Simulation summary

| compound | case | theory | remark | enthalpy relative to the separated reactants at 298 K [kJ mol⁻¹] |
|---|---|---|---|---|
| the reactant complex of the gas-phase protolysis TaH3Cp2 + HCl → TaH3CpCl + CpH | singlet | ωB97M-V//ωB97X-D3(BJ) | not checked against measurements | -28.0 |
| intermediate in the insertion channel leading to GeH$_3$SiCl$_3$ in the gas-phase SiHCl$_3$ + GeH$_2$ reaction | singlet, not on the pathway, new bonds present alongside those to be cleaved | PW6B95-D3(BJ)//ωB97X-D3(BJ) | not checked against measurements | -54.5 |
| the reactant complex of the gas-phase reaction MoH2Cp2 + Si(OCH3)(OSiH3)3 → MoH(OSi(OSiH3)3)Cp2 + CH4 | singlet; second reactant: a molecular model of a methoxy group; surface modeled: silica | PBE0-D3(BJ)//ωB97X-D3(BJ) | not checked against measurements | -30.5 |
| reactant complex of the gas-phase oxidative addition IrCp(CO) + HBr → IrHCpBr(CO) | multiplicity = 3 | ωB97M-V//ωB97X-D3(BJ) | not checked against measurements; strong spin-orbit coupling is left out | -24.8 |
| reactant complex of the gas-phase protolysis WHCp2I + HI → WCp2I2 + H2 | S = 0 | PBE0-D3(BJ)//ωB97X-D3(BJ) | not checked against measurements | -27.3 |
| the reactant complex of the gas-phase ligand exchange WO(CH3)3Cl + Al(CH3)3 → WO(CH3)4 + Al(CH3)2Cl | singlet | PBE0-D3(BJ)//ωB97X-D3(BJ) | not checked against measurements | -59.3 |
| reactant-side complex (gas-phase oxidative addition, Mo(CH$_2$CHCHCH$_2$)$_2$ + NH$_3$ → MoH(CH$_2$CHCHCH$_2$)$_2$(NH$_2$)) | multiplicity = 3 | ωB97M-V//ωB97X-D3(BJ) | not checked against measurements | -88.5 |
| the reactant complex of the gas-phase protolysis MoO2Cl2 + CH3C(O)OH → MoO2(CH3C(O)O)Cl + HCl | singlet | ωB97M-V//ωB97X-D3(BJ) | not checked against measurements | -43.7 |
| initial complex formed by MoCl$_4$ and Si$_2$Cl$_6$ en route to Mo(SiCl$_3$)Cl$_3$ and SiCl$_4$ via gas-phase silylation | multiplicity = 3 | PW6B95-D3(BJ)//ωB97X-D3(BJ) | not checked against measurements | -13.4 |
| the reactant complex of the gas-phase reaction HfCp2Cl2 + Si(NH2)4 → Hf(NHSi(NH2)3)Cp2Cl + HCl | singlet; second reactant: a molecular model of an amino group; surface modeled: silicon nitride | r2SCAN-D4//ωB97X-D3(BJ) | not checked against measurements | -21.2 |
| reactant complex of the gas-phase abstraction Rh(EtCp)(CO)2 + CH3 → Rh(cyclo[C(CHCH3)CHCHCHCH])(CO)2 + CH4 | doublet spin state | PW6B95-D3(BJ)//ωB97X-D3(BJ) | not checked against measurements | -5.3 |
| product complex of the gas-phase protolysis MnCp2 + HI → MnCpI + CpH | sextet | ωB97M-V//ωB97X-D3(BJ) | not checked against measurements; a ground state's spin is unsure | -101.6 |
| post-reaction complex of the ligand exchange Pt(CH$_2$CHCH$_2$)$_2$ + SiCl(CH$_3$)$_3$ → Pt(CH$_2$CHCH$_2$)Cl + Si(CH$_2$CHCH$_2$)(CH$_3$)$_3$ in the gas phase | S = 0 | r2SCAN-D4//ωB97X-D3(BJ) | not checked against measurements | -12.3 |
| reactant-side complex (gas-phase oxidative addition, NiCl$_2$ + HBr → NiHBrCl$_2$) | multiplicity = 3 | ωB97M-V//ωB97X-D3(BJ) | not checked against measurements | -38.3 |
| intermediate of the gas-phase protolysis TiCpCl3 + N2H4 → Ti(NH2NH)CpCl2 + HCl | 2S + 1 = 1, sole reacting bonds: old H-N, new Ti-N | PW6B95-D3(BJ)//ωB97X-D3(BJ) | not checked against measurements | -19.7 |
| the reactant complex of the gas-phase ligand exchange Sc(C2H5)Cl2 + Zn(C2H5)2 → Sc(C2H5)2Cl + Zn(C2H5)Cl | singlet | ωB97M-V//ωB97X-D3(BJ) | not checked against measurements | -119.6 |
| entrance-channel complex of the gas-phase Ta(CH$_3$)$_2$F$_3$ + Al(CH$_3$)$_3$ → Ta(CH$_3$)$_3$F$_2$ + Al(CH$_3$)$_2$F exchange reaction | S = 0 | PBE0-D3(BJ)//ωB97X-D3(BJ) | not checked against measurements | -49.2 |
| intermediate in the gas-phase formation of NiHBr(CO)$_3$ from Ni(CO)$_3$ and HBr via oxidative addition | spin multiplicity 1, containing both the breaking and the forming bonds | PBE0-D3(BJ)//ωB97X-D3(BJ) | not checked against measurements | -12.7 |
| the product complex of the gas-phase ligand exchange Nb((CH3)3CN)(N(CH3)2)3 + BCl3 → Nb((CH3)3CN)(N(CH3)2)2Cl + BCl2N(CH3)2 | singlet | PBE0-D3(BJ)//ωB97X-D3(BJ) | not checked against measurements | -272.9 |
| entrance-channel complex of the gas-phase TaH$_2$(CH$_3$)Cl$_2$ + BH$_3$ → TaH$_3$Cl$_2$ + BH$_2$CH$_3$ exchange reaction | S = 0 | ωB97M-V//ωB97X-D3(BJ) | not checked against measurements | -156.8 |
| entrance-channel complex of the gas-phase BBr$_3$ + Al(C$_2$H$_5$)$_3$ → BBr$_2$CH$_2$CH$_3$ + Al(C$_2$H$_5$)$_2$Br exchange reaction | S = 0 | PBE0-D3(BJ)//ωB97X-D3(BJ) | not checked against measurements | -36.1 |
| reactant complex of the gas-phase protolysis TiCpCl3 + N2H4 → Ti(NH2NH)Cl3 + CpH | S = 0 | PW6B95-D3(BJ)//ωB97X-D3(BJ) | not checked against measurements | -50.9 |
| pre-reaction complex of the gas-phase insertion Ta(CH$_3$)$_3$Cl$_2$ + SiHCl → Ta(SiHCl$_2$)(CH$_3$)$_3$Cl | S = 0 | PW6B95-D3(BJ)//ωB97X-D3(BJ) | not checked against measurements | -85.5 |
| reactant complex of the gas-phase ligand exchange Ru(acac)2(CO)2 + BH3 → RuH(acac)(CO)2 + BH2OC(CH3)(CHC(CH3)(O)) | singlet; acac: acetylacetonate | r2SCAN-D4//ωB97X-D3(BJ) | not checked against measurements | -67.5 |
| reactant complex of the gas-phase abstraction Pt(CH3)2(cod) + F → Pt(cyclo[CH2CH2CHCHCH2CHCHCH])(CH3)2 + HF | doublet; cod: 1,5-cyclooctadiene | PW6B95-D3(BJ)//ωB97X-D3(BJ) | not checked against measurements | -183.8 |
| the reactant complex of the gas-phase ligand exchange SiH3N(CH3)2 + SnCl4 → SiH2ClN(CH3)2 + SnHCl3 | singlet | ωB97M-V//ωB97X-D3(BJ) | not checked against measurements | -48.0 |
| the reactant complex of the gas-phase protolysis Al(CH3O)2F + CH3OH → Al(CH3O)3 + HF | singlet | ωB97M-V//ωB97X-D3(BJ) | not checked against measurements | -111.6 |
| product complex of the gas-phase abstraction Cu(iPr-amd) + O → Cu(CH3CH(CH3)NC(CH2)NCH(CH3)CH3) + OH | triplet; iPr-amd: N,N'-diisopropylacetamidinate | ωB97M-V//ωB97X-D3(BJ) | not checked against measurements | -306.6 |
| Rh(PF$_3$)$_4$···OH product complex formed by gas-phase abstraction from RhH(PF$_3$)$_4$ by atomic oxygen | multiplicity = 3 | ωB97M-V//ωB97X-D3(BJ) | not checked against measurements | -120.0 |
| pre-reaction complex of the gas-phase protolysis TaI5 + (CH3)2NNH2 → Ta(CH3N(CH3)NH)I4 + HI | spin-zero state | PW6B95-D3(BJ)//ωB97X-D3(BJ) | not checked against measurements | -104.4 |
| entrance-channel complex of the gas-phase Pt(CH$_2$CHCH$_2$)$_2$ + BH$_3$ → PtH(CH$_2$CHCH$_2$) + BH$_2$CH$_2$CHCH$_2$ exchange reaction | S = 0 | r2SCAN-D4//ωB97X-D3(BJ) | not checked against measurements | -57.2 |
| the reactant complex of the gas-phase ligand exchange Rh(hfac)(CO)2 + AlCl3 → RhCl(CO)2 + Al(hfac)Cl2 | singlet; hfac: hexafluoroacetylacetonate | r2SCAN-D4//ωB97X-D3(BJ) | not checked against measurements | -71.3 |